PbHg2 (P6/mmm) was studied in LAK, where its N(E) within ~0.2 eV of EF equals 0.341 states/eV per atom and its average Fermi velocity equals 10.75 10⁵ m/s. Within GGA-PBEsol, HfZr2TiN4 (I-4m2) is found to have a N(E) within ~0.2 eV of EF of 0.360 states/eV per atom, a shear modulus (VRH average) of 167.6 GPa, a Young's modulus E in the Hill approximation of 418.1 GPa, a single-crystal elastic constant C11 of 597.0 GPa, a single-crystal elastic constant C12 of 114.9 GPa and a single-crystal elastic constant C13 of 115.2 GPa. Within GGA-PBEsol, gamma-TiAl (P4/mmm) is found to have a N(E) within ~0.2 eV of EF of 0.896 states/eV per atom, an average Fermi velocity of 3.742 10⁵ m/s, an unscreened plasma energy averaged over polarisation directions of 4.940 eV, an ωp (basal plane) of 5.130 eV, a free-carrier plasma energy in the c direction of 4.537 eV and a product of resistivity and electron mean free path, averaged over directions of 8.622 10⁻¹⁶ Ω m². hexagonal ZrWC2 (P-6m2, no. 187) was studied in GGA-PBE, where its N(E) within ~0.2 eV of EF equals 0.174 states/eV per atom and its average Fermi velocity equals 5.028 10⁵ m/s.